First-principles data

* Ag2Mo2O7 (space group P-1): r²SCAN E_form -1.60 eV atom⁻¹
* Cu₂In₃Sn₂ (space group #12): PET-MAD-S 1.6 (machine-learned potential) E_form 0.09 eV atom⁻¹
* Sc2OsNi (space group P4/mmm): r²SCAN E_form -0.52 eV atom⁻¹
* In₃GaAs₃Sb (space group #8): GGA-PBEsol E_form -0.15 eV atom⁻¹
* Zr2PtIr3Si4 (space group P-4m2): GGA-PBEsol E_form -0.96 eV atom⁻¹
* Ba₂MgCdAs₄ (space group #119): GGA-PBEsol E_form -0.74 eV atom⁻¹
* MgCu2TiTe4 (space group I-4): r²SCAN E_form -0.51 eV atom⁻¹
* InAl₅AsSb₅ (space group #156): rSCAN (remark: doubtful: it includes the strain energy of another functional's geometry) E_form -0.32 eV atom⁻¹
* Ba₂Au₂AsSb (space group #187): r²SCAN (remark: doubtful: it includes the strain energy of another functional's geometry) E_form -1.05 eV atom⁻¹
* Li₃AgLu₄Se₈ (space group #164): PET-OMAD-S (machine-learned potential) E_form -1.42 eV atom⁻¹
* SrPd₂SnP (space group #107): SevenNet-l3i5 (machine-learned potential) E_form -0.75 eV atom⁻¹
* TiNi₃Si₂ (space group #12): PET-OMat-S (machine-learned potential) E_form -0.62 eV atom⁻¹
* Y₂Co₂In (space group #71): r²SCAN E_form -0.29 eV atom⁻¹
* CaSn₂Se₃ (space group #71): HSE (remark: doubtful: it includes the strain energy of another functional's geometry) E_form -0.98 eV atom⁻¹
* Ga₇P₄Sb₃ (space group #160): r²SCAN E_form -0.31 eV atom⁻¹
* Ag2CuSn (space group P4/mmm): HSE E_form 0.05 eV atom⁻¹
* SrNiPb3 (space group I4mm): r²SCAN-L (remark: doubtful: it includes the strain energy of another functional's geometry) E_form -0.25 eV atom⁻¹
* BrI (space group #216): RPA@r²SCAN (remark: doubtful: it includes the strain energy of another functional's geometry) E_form 0.63 eV atom⁻¹ [measured: BrI (Cmc21): formation enthalpy -10.5 kJ/mol (298 K)]
* Sr₂In₆Ga (space group #164): r²SCAN+SOC E_form -0.41 eV atom⁻¹
* BaYSb (space group #139): GGA-PBEsol E_form -0.88 eV atom⁻¹
* NbMo4 (space group C2/m): RPA@r²SCAN E_form -0.06 eV atom⁻¹
* Ba₂SrRuS₆ (space group #87): MACE-MPA-0 (machine-learned potential) E_form -1.17 eV atom⁻¹
* NbGeO₄ (space group #82): GGA-PBEsol (remark: doubtful: two programs disagree under PBEsol) E_form -1.89 eV atom⁻¹
* CrSn₂ (space group #180): r²SCAN E_form 0.29 eV atom⁻¹